Computed values

r2SCAN+rVV10 gives wurtzite Al0.67Sc0.33N with 2.08% Mg and 2.08% Si on the cation sublattice (fully relaxed, single Al30Sc16SiMgN48 SQS) (remark: not checked against measurements) an a-axis lattice constant of 3.262 Å and a unit-cell dimension along the c axis of 5.001 Å.
rev-vdW-DF2//r2SCAN+rVV10 predicts that O2 adsorbed on hydroxylated α-Al2O3(1-102), with 4.1 terminal OH and 4.1 bridging OH per nm² (coverage 0.82 per nm², intact) (remark: not checked against measurements) has an E_ads (negative for stable adsorption) of -0.15 eV.